Computed values

Formula & Space group & System & Method & Remark & N(E) within ~0.2 eV of E$_{F}$ [states/eV per atom] \\
\hline
Janus PtSSe & - & - & r2SCAN+rVV10 & doubtful & 0.114 \\
MnP-type NiSi & Pnma & (001) surface, 11.2 Å film & LDA & - & 0.400 \\
Ru2Al3 & I4/mmm & (001) surface, 21.4 Å film & LDA (VWN)+SOC & doubtful & 0.230 \\
InAl3 & P63/mmc & (0001) surface, 7.7 Å film & AM05 & doubtful & 0.540 \\